Crystal  Symmetry  System  Theory  Remark  Result
Al0.25Ga0.75N grown pseudomorphically on GaN(0001)  -  Ga atom (bonded to 4 N at 1.89 to 2.33 Å and 1 H at 1.94 Å; bonded to the added H; 4.3 Å into the Al0.25Ga0.75N from the interface at the N face (000-1) of GaN) at interstitial H (charge +1; 2.3 Å into the Al0.25Ga0.75N from the interface at the N face (000-1) of GaN) in a stack  HSE06 hybrid DFT  one small model of the interface; the alloy is an ordered stand-in  IAO atomic charge of gallium in the electronic ground state 0.85 e
vacuum-separated ZrO2 (010) slab containing 2 cation planes and constructed from the non-centrosymmetric orthorhombic structure (space group Pca2_1)  -  polar axis: c, surface substitution: one O by 2 F, substitutions per face: 2, cell area: 27 Å²  HSE06 on r2SCAN+rVV10 geometries  not checked against measurements; it may have no barrier to the lower form; only metastable  surface formation energy (mean of both faces, relative to the crystal and free HF and H2O at 0 K) -0.92 J/m²; energy with respect to the bulk monoclinic (P21/c) phase and isolated HF and H2O molecules at 0 K -708.8 meV per cation
zircon-type ZrSiO4  -  nearest-neighbor P_Si–N_O pair, charge 0, Cs symmetry, local vibrational mode: the highest of 2, mainly a stretch of P-N  r2SCAN meta-GGA  its lab check passed, but had no case like this  harmonic vibrational frequency 1182 cm⁻¹; harmonic frequency ω with nitrogen-15 substituted for the defect's nitrogen-14 atom 1157 cm⁻¹
alpha-quartz silica  -  nearest-neighbor V_Si–S_O pair, charge +1, spin 1/2, about C1 symmetry, nucleus: O with 1 S at 1.59 Å and 1 Si at 1.66 Å, 1.59 Å from the atom with the most spin  HSE06 hybrid DFT  this charge is never the stable one  isotropic hyperfine parameter a for ¹⁷O -2.11 MHz; ¹⁷O anisotropic HFCC A_aniso (A∥ = A_iso + 2A_aniso) -10.9 MHz; nuclear quadrupole coupling constant of ¹⁷O -8.95 MHz; quadrupole asymmetry parameter 0.44; Voronoi spin population of the atom 0.057 electrons; integrated s spin density inside the atomic PAW sphere 0.001 electrons
amorphous oxide with a metal composition of In:Ga:Zn = 5:1:3  -  O atom (neighbours Ga at 1.89 Å (which has 4 O), Zn at 1.92 Å (4 O), Zn at 2.04 Å (4 O); 3.27 Å from the defect) at interstitial H (charge -1; as H on metal; nearest metals In at 1.8 Å, In at 1.9 Å, Zn at 2.7 Å, Zn at 3.4 Å and In at 3.4 Å)  LAK ΔSCF on r2SCAN geometries  not checked against measurements; a learned potential made the glass; usually not the lowest form at this charge; includes a lasting rearrangement of the glass; without the cell's charged background, about 0.2 eV higher per unit of positive charge  ΔBE(O 1s) relative to the O mean in the defect-free film 0.15 eV
amorphous oxide with a metal composition of In:Ga:Zn = 1:1:4  -  Zn atom (bonded to 4 O; 3.92 Å from the defect) at an O vacancy (charge +2; the missing O was bonded to 1 Ga and 3 Zn; nearest metals Ga at 1.8 Å, Zn at 2.0 Å, Zn at 2.3 Å, Zn at 2.5 Å and Ga at 2.9 Å)  r2SCAN meta-GGA  such values missed their lab check; a learned potential made the glass; the sign means little, as η is near 1  C_Q(⁶⁷Zn) -10.8 MHz; η (EFG) 0.94
N on O's site with added H near the interface of amorphous Al2O3 on amorphous InGaZnO4  -  6.6 Å into the amorphous InGaZnO4 from interface 2  HISS  one site in one model; a metastable level in HSE06; the passivant doesn't stay bonded at the defect; includes a wider rearrangement of the stack; an unsure charge correction; the same calculation in HSE06 missed its lab check  (+5/+4) charge transition level above the VBM of amorphous InGaZnO4 1.67 eV
the reaction MoO2Cl2* → MoOCl2* + O* on Mo(110) precovered with 14.3 Al per nm²  -  1.12 nm² cell  harmonic transition-state theory on optB88-vdW//rev-vdW-DF2  the same calculation in rev-vdW-DF2 missed its lab check on clean surfaces' barriers; it may split as it lands; may be too fast, as any rise to the separated fragments isn't counted  log10 kf(200 °C) in s⁻¹ 7.9; log10 kf(300 °C) in s⁻¹ 8.8; log10 kf(400 °C) in s⁻¹ 9.5
organosilicate glass (SiCOH) with CH3/Si = 1 (Si22C22O33H66 model)  -  reaction Si-CH3 + HBr → Si-Br + CH4 of one molecule with one Si-CH3 bond, one representative site, d(Si–C) = 1.84 Å, attacked Si bound to 3 O + 1 C, leaving C to 3 H + 1 Si, ∠Si–C–X = 109°, 112°, 112°  PBE0-D3(BJ) on r2SCAN+rVV10 geometries  barely checked against measurements; the glass is a bond-switching model; probably about 0.2 eV too low, to judge by coupled cluster on molecules  TS energy (relative to the isolated molecule and bare glass) 1.54 eV; activation barrier ΔE‡ referenced to the molecule's most stable precursor state at the bond 2.05 eV
I abstraction from adsorbed Al(N(CH3)2)2I, yielding Al(N(CH3)2)2* + I*, on the Al/Cu-terminated (001) face of η2-CuAl (axes b < c < a)  -  -  optB88-vdW//rev-vdW-DF2  this method puts whole depositions too far uphill  ΔE_rxn (species adsorbed separately) 0.02 eV
a regular Si atom (as a self-trapping site) near the interface of SiO2 on the polar faces of 4H-SiC  -  1.4 Å into the amorphous SiO2 from interface 1, the Si face, (0001), of 4H-SiC against SiO2, at a site bonded to 4 O, Fermi level at the VBM of 4H-SiC  HISS  one site in one model; not checked against measurements  ΔEf for charge 0 relative to the neutral site as built 0.00 eV
the reaction Rh(hfac)(CO)2* → Rh(CO)2* + hfac* on Rh(111) precovered with 2.5 I per nm²  -  1.57 nm² cell, hfac: hexafluoroacetylacetonate  r2SCAN+rVV10//rev-vdW-DF2  the same calculation in rev-vdW-DF2 missed its lab check on clean surfaces' barriers; a ligand is bound by another atom than usual; the barrier may be too high, as the path starts above the reactants' lowest state; the slab's lower magnetic state isn't used  reverse Ea relative to isolated adsorbed products 1.26 eV
amorphous InZnO_x (In/Zn = 2/1)  -  O atom (bonded to 4 In at 2.14 to 2.22 Å), pristine, quenched model 4  r2SCAN with semicore states  such values missed their lab check; a learned potential made the glass  nuclear quadrupole coupling constant C_Q of ¹⁷O -1.46 MHz
Ni at a Σ = 13 (31-40)[0001] symmetric tilt GB in hexagonal close-packed Ru  -  Ru substitutional site, 0.6 Å off the boundary plane, 1 solute/0.83 nm²  r2SCAN meta-GGA  this method missed its lab check  energy change on moving the solute from a substitutional site in bulk Ru to the segregation site -0.63 eV
tungsten carbide  P-6m2  Sc diffusion by exchange with a vacancy, W-site substitutional–vacancy pair, vacancy also on the W site  optB86b-vdW on r2SCAN geometries  the same calculation in r2SCAN missed its lab check; may not be converged with the cell's size  diffusion activation energy at constant vacancy concentration 3.20 eV
outward diffusive transport of fluorine at the aluminum termination of θ-CuAl2(001)  -  fluorine at 1.4 atoms per nm², moving from its lowest energy minimum at depths of 2.15 to 5 Å to its lowest at depths up to 2.15 Å  r2SCAN+rVV10 on rescaled rev-vdW-DF2 geometries  not checked against measurements  Ea (overall, without ZPE) 0.68 eV
the aqueous oxidation of the Si-Ge bond of SiH2-Ge on an edge of a ten-atom cage cut from silicon and capped with H, as on a (100) face, with Si elsewhere (a cluster model of SiGe) by H2O2  -  3 further explicit waters, etchant at 1 mol/L, multistep oxidation  ωB97M-V/C-PCM//B3LYP-D4  this method missed its lab check; the change with temperature is unreliable; ωB97M-V's barriers for Ge and SiGe are far above those from measured etch rates  log10 k (Eyring, per bond, k in s⁻¹, 80 °C, 1 M etchant) -7.5
H3PO4 attack on a Si(OSiH3)F2-OSiH3 cluster representing SiO2 with Si–O bond rupture in aqueous medium  -  1 additional explicit water molecule(s), 1 M etchant, competing associative route other than the lowest path found  ωB97M-V/SMD//B3LYP-D4  this method missed its lab check  maximum Gibbs energy rise from the reactants or any minimum to a later transition state at 25 °C 62.6 kJ/mol
cubic yttrium oxide  Ia-3  Ni_Y, charge 0, spin 1/2, on the Y site with 6 O at a mean 2.28 Å, about Ci symmetry, nucleus: Y with 6 O at 2.24 to 2.34 Å, 3.4 Å from the atom with the most spin, mean of 2 alike  r2SCAN on HSE06 geometries  -  Voronoi spin population of the atom 0.002 electrons
niobium adatom on a free-standing trigonal-prismatic (2H) WSe2 monolayer  -  -  rev-vdW-DF2  -  charge state with the lowest formation energy at midgap EF 0.00 e
Zn-O bond cleavage in Zn(OH)(H2O)2-OIn(OH)2(H2O) (a cluster model for In, Ga, Zn or Sn oxides such as IGZO or ITO) by aqueous HF  -  explicit solvation by 3 further H2O, 1 mol dm⁻³ etchant, mechanism in which the metal first coordinates the new ligand  ωB97M-V/SMD//B3LYP-D4  this method missed its lab check; the metal has fewer neighbors than in many solids, so may react far more easily than its film; the metal may hold too few waters; ωB97M-V's barriers on metals are below measured ones; forms with a further bridge, which can be much lower, were left out  maximum Gibbs energy rise from the reactants or any minimum to a later transition state at 25 °C 36.3 kJ/mol; log10 k (Eyring, per bond, k in s⁻¹, 25 °C, 1 M etchant) 6.4
ligand-exchange pathway from IrCl(CO)3 + SiH2Cl2 to IrH(CO)3 + SiHCl3 in the gas phase  -  -  PBE0-D3(BJ)//ωB97X-D3(BJ)  not checked against measurements  singlet TS enthalpy at 298 K with respect to the isolated reactants (step 1 of 2) 8.3 kJ/mol
H3O⁺-assisted cleavage of the Nb–O bond by HF in water for the NbO(OH)2-ONbO(OH)2 cluster model of Nb2O5  -  1 M pre-complexed etchant, +3 explicit H2O, new metal-ligand bond forms first  ωB97M-V/SMD//B3LYP-D4  this method missed its lab check; the change with temperature is unreliable; the metal has fewer neighbors than in many solids, so may react far more easily than its film; the metal may hold too few waters; ωB97M-V's barriers on metals are below measured ones; forms with a further bridge, which can be much lower, were left out  maximum Gibbs energy rise from the reactants or any minimum to a later transition state at 80 °C 38.8 kJ/mol; log10(k_Eyring/s⁻¹) per bond at 80 °C with 1 mol/L pre-associated etchant 7.1
one Mg adatom on 4H-polytype SiC(0001) with every top Si capped by one H  -  not reacted with the substrate  GGA-PBEsol  the same calculation in r2SCAN+rVV10 missed its lab check  binding energy relative to the free atom (positive = bound) 0.06 eV